formula	symmetry	system	functional	remark	result
Ni₃Pd₂PtFe₄	P4mm	Cr_Fe defect (site 4 of 4), 25% Cr	MS2	-	density of states N(E) averaged over approximately E_F ± 0.4 eV 0.810 states/eV per atom; degree of spin polarisation around E_F -30.40 %; total magnetization of the cell 13.18 μ_B; highest spin moment of any atom 3.011 μ_B
Cu₂CaO₃	Pmmn	Pd_Cu defect, 1 in 16	WC	-	density of states N(E) averaged over approximately E_F ± 0.4 eV 0.285 states/eV per atom
AlCu₄Hf	F4̄3m	Au_Cu defect, 1 in 16	DFT-r2SCAN	-	substitution energy 0.03 eV
Ca3Sc2HfAs6	C2/m	(010) surface, 11.8 Å film	HISS	doubtful: this k-mesh is coarse for a metal	electron affinity (EA) 3.29 eV
Al₁₆Ir₇Ti₆	Fm3̄m	Ta_Ti defect, 1 in 6	optB88-vdW	-	density of states N(E) averaged over approximately E_F ± 0.4 eV 0.450 states/eV per atom
MgCd2HgTe4	R3m	(11-20) surface, 9.2 Å film	DFT-PBEsol	-	electron affinity (EA) 3.95 eV
Zn₇AgBa₂	P4̄m2	Au_Zn defect (site 3 of 5), 1 in 28	DFT-HSE06	doubtful: it relaxed to a cell whose proportions differ from the given one's by over 8%	substitution energy -0.85 eV
Hf6In2S	Fm-3m	(111) surface, 10.5 Å film	DFT-PBEsol	-	specific surface energy 2.05 J m-2
Ti₂GeN	R3̄m	-	DFT-r2SCAN	-	density of states N(E) averaged over approximately E_F ± 0.2 eV 0.613 states/eV per atom; average v_F 4.161 10⁵ m/s
InZr₄N₂	Cmcm	Cd_In defect, 1 in 4	TM	doubtful: it includes the strain energy of another functional's geometry	substitution energy 0.48 eV
Al₄RhY₂Ge₂	I4/mmm	-	DFT-PBEsol	without LO-TO splitting	highest Γ-point phonon frequency 368 cm⁻¹
SnPb₄Te₅	I4/mmm	(100) surface plane, 9.1 Å film	r2SCAN+rVV10	-	ionization energy 4.66 eV
YIr₂O₆	P3̄1m	-	DFT-PBEsol	-	average volume per atom 12.3 Å^3/atom
Ga₈P₃As₃Sb₂	Amm2	Ge_Ga defect (next to 4 P), 1 in 16	DFT-PBEsol	-	calculated gap between the highest occupied and lowest unoccupied levels 0.000 eV
Zr5Ga3O	P63/mcm	Hf substituting for Zr (17-fold site), 1 in 20	DFT-PBEsol	-	density of states N(E) averaged over approximately E_F ± 0.4 eV 0.618 states/eV per atom
Cu₄AgTi	F4̄3m	V_Cu⁰ defect, 24-atom cell	v2-sregTM	-	density of states N(E) averaged over approximately E_F ± 0.4 eV 0.603 states/eV per atom